Calculated properties

crystal; symmetry; system; method; remark; rigid W_sep (both faces together, unrelaxed) [J m⁻²]
cubic zinc telluride (ZnTe); F-43m; cleavage on the (100) plane, interlayer spacing 1.53 Å at the cut, Zn termination on one face and Te on the other; r²SCAN+rVV10 on r²SCAN geometries; "not checked against measurements; may depend on the slab's thickness"; 2.98